Computed values

Task: estimate the r2SCAN+rVV10 result for a W substitutional on Zn in zinc-blende ZnTe (remark: this charge state isn't settled).
Answer: closest tungsten–tellurium distance, charge state +1 2.66 Å, displacement of W from the lattice site in charge state +1 0.09 Å, closest tungsten–tellurium distance, charge state 0 2.63 Å and displacement of W from the lattice site in charge state 0 0.03 Å